Calculations on F on S's site next to Re on Mo's site in 2H-MoS2 in P63/mmc with hybrid DFT (HSE06) (remark: the donor level of Re_Mo is probably too deep) yield an E$_b$ (positive means attraction) for Fermi level at the valence band maximum of -0.50 eV, an E$_b$ (positive means attraction) for Fermi level in the middle of the gap of 0.44 eV, an E$_b$ (positive means attraction) for Fermi level at the conduction band minimum of 0.70 eV and an E$_b$ (positive means attraction) for neutral pair from neutral constituents of 0.73 eV.

Calculations on the (110) face of skutterudite Ru4PrSb12 (terminated by 2 Sb over Sb and, on the other side, terminated by Ru2Sb2 over 2 Sb) with DFT (r2SCAN) yield an averaged surface energy E$_{surf}$ of 1.09 J m-2 and an average tensile surface stress (τ$_{11}$ + τ$_{22}$)/2 of 0.5 N/m.

With hybrid DFT (HSE06), we obtain for a F substitutional on S in Ag$_2$CdSnSeS$_3$ in Cm, No. 8 (crystallographic site 2a located at 0.86, 0, 0.72) a (+/0) defect level above the top of the valence band of 1.11 eV and a (+/0) defect level below the bottom of the conduction band of 0.02 eV.

Calculations on a random solid solution of Cu$_2$CdSnTe$_3$Se in I$\bar{4}$2m, No. 121 with r2SCAN+rVV10 yield a mean nearest-neighbour Cu–Te distance of 2.57 Å, a mean nearest-neighbour Cu–Se distance of 2.43 Å, a mean nearest-neighbour Cd–Te distance of 2.82 Å, a mean nearest-neighbour Cd–Se distance of 2.67 Å, a mean nearest-neighbour Sn–Te distance of 2.78 Å and a mean nearest-neighbour Sn–Se distance of 2.61 Å.

Calculations on a N-on-B antisite defect in Ba$_2$BN$_2$F in Pnma, No. 62 with r2SCAN with HSE06 band edges (remark: further charges may be stable) yield a number of unpaired spins in charge state +2 of 0.00, a number of unpaired spins in charge state 0 of 0.00, a number of unpaired spins in charge state -1 of 1 and a number of unpaired spins in charge state -2 of 0.00.

With hybrid DFT (HSE06), we obtain for Ga on Se's site in CaGa2Se4 in I422 (remark: further charges may be stable) a (3+/+) defect level above the top of the valence band of 0.81 eV, a (3+/+) defect level below the bottom of the conduction band of 1.82 eV, a (+/0) defect level above the top of the valence band of 1.81 eV, a (+/0) defect level below the bottom of the conduction band of 0.82 eV, a (0/-) defect level above the top of the valence band of 1.84 eV and a (0/-) defect level below the bottom of the conduction band of 0.79 eV.

With DFT (r2SCAN), we obtain for SrPO$_3$F (010) in P2$_1$/c, No. 14 (terminated by O over O) a surface energy σ of 0.5 J m-2.

With DFT (r2SCAN), we obtain for Mo$_9$O$_{26}$ in P2/c, No. 13 a net magnetic moment μ of 0.0 Bohr magnetons per atom.

Calculations on YAgSn (10$\bar{1}$2) in P6$_3$mc, No. 186 (terminated by a half-occupied layer of Ag over Sn and 2 Y) with DFT (r2SCAN) yield an electron work function of 3.6 eV.

With DFT (r2SCAN), we obtain for Fe hopping between interstitial positions in zinc blende ZnSe (q=+2, unpaired electrons: 4) an E$_{mig}$ for 3D diffusion of 0.52 eV.

Calculations on a N vacancy defect in Mg$_3$MoN$_4$ in Pmn2$_1$, No. 31 (crystallographic site 4b, atomic coordinates (0.23, 0.68, 0.6)) with r2SCAN with HSE06 band edges (remark: further charges may be stable) yield a PL band width W(300 K) for hole capture by the 0 state of 0.54 eV.

Calculations on a H interstitial defect in Mg$_2$ZnTe$_3$ in Cc, No. 9 with hybrid DFT (HSE06) yield a (+/-) defect level above the top of the valence band of 1.27 eV and a (+/-) defect level below the bottom of the conduction band of 1.66 eV.

With r2SCAN with HSE06 band edges, we obtain for an O substitutional on F in parascandolaite (KMgF$_3$) a (+/0) defect level above the top of the valence band of 1.65 eV, a (+/0) defect level below the bottom of the conduction band of 7.95 eV, a (0/-) defect level above the top of the valence band of 4.98 eV and a (0/-) defect level below the bottom of the conduction band of 4.63 eV.

With r2SCAN+rVV10, we obtain for a random solid solution of Pt$_{0.952}$Ti$_{0.048}$Se$_2$ in P$\bar{3}$m1, No. 164 an E$_f$ of -0.5 eV per atom.

Calculations on the (0001) surface of SrMnSeO6 in P312 (ending in half a plane of Sr over 3 O, from the bulk band edges) with r2SCAN+U yield an ionization potential (IP) of 3.9 eV.

Calculations on a dilute As impurity in Hf$_2$AlSi$_2$ in Immm, No. 71 with DFT (r2SCAN) (remark: it replaces Si) yield an enthalpy of dissolution per solute atom at saturation of 1.78 eV and a volume difference relative to the pure host of 2.3 Å³ per solute atom.